| Formula | Space group | Case | measured | Theory | Remark | Result |
|---|---|---|---|---|---|---|
| Zr4Nb4Al3Ga | Amm2 | - | - | DFT (r2SCAN) | - | density 6.358 g/cm³; mean distance to the nearest neighbour 2.798 Å; lattice constant a 5.491 Å; lattice constant b 5.490 Å; lattice constant c 15.37 Å; mean distance from Ga to its 9 nearest neighbours 2.832 Å |
| TaPd2Ni | P4/mmm | - | - | r2SCAN+SOC | - | net magnetic moment 0.18 μB/atom |
| cubic cadmium(II) selenide | F-43m | -1.5% uniaxial strain along [111] | unstrained CdSe (sphalerite, F-43m): band gap 1.7 eV (300 K, direct) | DFT (LDA) | - | calculated band gap 0.23 eV |
| ZrHfZn4 | F-43m | - | - | SCAN+rVV10 | doubtful: it includes the strain energy of another functional's geometry | formation energy -0.32 eV/atom |
| B4P3Sb | Amm2 | -0.75% uniaxial strain along [001] | - | DFT (r2SCAN) | - | lowest optical phonon at the zone centre (negative if imaginary) 139.5 cm⁻¹; mean lattice thermal conductivity at 300 K 163.0 W/(m K); mean lattice thermal conductivity at 300 K with a single isotope of each element 185.0 W/(m K) |
| NaIF2 | P63/mmc | - | - | DFT (r2SCAN) | doubtful | static dielectric constant 7.3 |
| NbSi5Mo2Ru4 | I4/mmm | - | - | PET-OMAD-S (machine-learned potential) | - | volume 13.3 Å³/atom |
| Ag4Al4S5O3 | P1 | - | - | hybrid DFT (HSE06) | - | volume 18.4 Å³/atom |
| LiBaOH | P4/nmm | - | - | DFT-PBEsol | - | mean electron effective mass 0.47 m_e |
| PBiO5 | C2/c | - | - | vdW-DF | - | formation energy -1.38 eV/atom |
| Zn2Ga2O5 | R3m | - | - | DFT-PBEsol | - | mean electron effective mass 0.19 m_e |
| HfNiPtPd | Pmmm | on the lattice of HfRhPtPd | - | PBEsol+DMFT | - | largest lasting moment of a d shell in the paramagnet 0.025 μB; largest instantaneous moment of a d shell 1.007 μB; mass enhancement of the quasiparticles 1.134 |
| SrAuAs | P63/mmc | - | - | DFT (r2SCAN) | - | volume 24.8 Å³/atom |
| Hf3FeRh2 | P4/mmm | - | - | SevenNet-0 (machine-learned potential) | doubtful: it relaxed to a cell whose proportions differ from the given one's by over 8% | lowest optical phonon at the zone centre (negative if imaginary) 46.16 cm⁻¹ |
| TiWNbC3 | P3m1 | - | - | N12 | - | volume 10.2 Å³/atom |
| NiAs-type magnesium telluride | P63/mmc | +1.5% biaxial strain in the (0001) plane | - | r2SCAN+D3(BJ)-ATM | without LO-TO splitting | highest zone-center phonon frequency 310 cm-1 |
| AgAuO2 | Cmcm | - | - | vdW-DF2 | - | calculated band gap 0.00 eV |
| Mg2RuH6 | Fm-3m | - | - | DFT (r2SCAN) | without LO-TO splitting | highest zone-center phonon frequency 2051 cm-1 |
| Zn2SiO4 | P-3m1 | - | - | PET-OMAD-S (machine-learned potential) | - | lowest optical phonon at the zone centre (negative if imaginary) 25.33 cm⁻¹; mean lattice thermal conductivity at 300 K 2.078 W/(m K); lattice thermal conductivity across the c axis at 300 K 1.698 W/(m K); lattice thermal conductivity along the c axis at 300 K 2.836 W/(m K); mean lattice thermal conductivity at 300 K with a single isotope of each element 2.093 W/(m K) |
| Y2H2SeS3 | Pm | -1.5% uniaxial strain along [010] | - | r2SCAN+D3(BJ) | - | volume 21.7 Å³/atom |
| TiAuAl | F-43m | - | - | DFT (LDA) | - | Poisson's ratio (Hill average) 0.308; longitudinal speed of sound in a polycrystal 5.145 km/s; transverse speed of sound in a polycrystal 2.711 km/s; elastic Debye temperature 344.7 K |
| PtAg3 | Pm-3m | - | - | rev-vdW-DF2 | - | calculated band gap 0.00 eV |
| Sn2Pb3Se2Te3 | R3m | -2.4% uniaxial strain along [1-100] | - | MACE-MPA-0 (machine-learned potential) | - | energy relative to the unstrained cell 2.272 meV/atom; uniaxial stress, positive in tension -0.915 GPa |
| rhombohedral Ca3SiO5 | R3m | - | - | hybrid DFT (HSE06) | - | calculated smallest direct gap 4.827 eV |
| Ti2P2TeSe | Imm2 | - | - | hybrid DFT (HSE06) | - | volume 17.3 Å³/atom |
| B6Ge | R-3m | - | - | PET-OMat-S (machine-learned potential) | - | volume 9.5 Å³/atom |
| Ga2AlPTe3 | Cm | - | - | SG4 | doubtful: the gap is so narrow that the bands may be crossed or inverted | calculated smallest direct gap 0.227 eV |
| Ag2HfCl6 | R-3 | - | - | DFT-PBEsol | without LO-TO splitting | highest zone-center phonon frequency 326 cm-1 |
| Ti5Ir | Cmmm | - | - | DFT (r2SCAN) | without LO-TO splitting | highest zone-center phonon frequency 278 cm-1 |
| Zr4SSe7 | P3m1 | - | - | GFN1-xTB (tight binding) | doubtful: it relaxed to a cell whose proportions differ from the given one's by over 8%; without LO-TO splitting | highest zone-center phonon frequency 251 cm-1 |
| TiTaRuAl3 | Amm2 | - | - | MACE-MPA-0 (machine-learned potential) | - | volume 15.5 Å³/atom |
| Sn4MgS5 | R-3m | - | - | optB86b-vdW | - | density of states within about 0.2 eV of the Fermi level 0.033 states/eV per atom |